Computed values

## pristine RuAl(110), surface Ru atom (bonded to 6 Al and 4 Ru, and to Cl of the adsorbate; 0.1 Å above the adsorbate-free surface's top heavy atom; one of 2 alike) beside intact adsorbed SiHCl3, at a coverage of 1.00/nm²
RPBE ΔSCF on r²SCAN+rVV10 geometries results
remark: its lab check passed, but had no case like this; its calibration, in a metal, may not carry over; at best metastable, as a reacted form is lower
Ru 3d5/2 binding energy (referenced to the Fermi level, calibrated to one measured line): 278.71 eV

## bare (0001)-oriented ruthenium surface, surface Ru atom (bonded to H and 9 Ru, and to P of the adsorbate; 0.1 Å above the adsorbate-free surface's top heavy atom; one of 3 alike) beside reacted PH3 (split into P (on Ru) and 3 × H (on Ru)), at a coverage of 0.99/nm²
RPBE ΔSCF on r²SCAN+rVV10 geometries results
remark: its lab check passed, but had no case like this; other products may be lower
Ru 3d5/2 binding energy (referenced to the Fermi level, calibrated to one measured line): 279.76 eV
Ru 3d5/2 binding energy shift relative to the substrate peak: -0.24 eV